r²SCAN+rVV10 predicts that the (40-1) facet of SrCu2Sn2 intermetallic in C2/m has an E_vac − E_F of 3.65 eV.